Calculations on defect chalcopyrite CdGa2S4 (No. 82) with r2SCAN meta-GGA yield an ε∞ (r2SCAN) of 5.40. Experiment gives it an electronic permittivity of 6.2 (along c, 300 K). With r2SCAN meta-GGA, we obtain for HfTa2O6F2 (Cm) an ε∞ (r2SCAN) of 4.13. With r2SCAN meta-GGA, we obtain for orthorhombic CaBeO2 (No. 33) an ε∞ (r2SCAN) of 3.24. Calculations on monoclinic In3GaS4 (No. 8) with r2SCAN meta-GGA yield an ε∞ (r2SCAN) of 5.82.